First-principles data

rev-vdW-DF2 gives HN(CH$_{3}$)$_{2}$* → CH$_{3}$NHCH$_{2}$* + H* on Ru(10-11) (remark: not checked against measurements) a reaction energy (each species adsorbed separately) of -0.48 eV.

rev-vdW-DF2 gives NH$_{2}$N* → NH$_{2}$* + N* on Mo(111) (remark: not checked against measurements) a reaction energy (each species adsorbed separately) of -2.02 eV.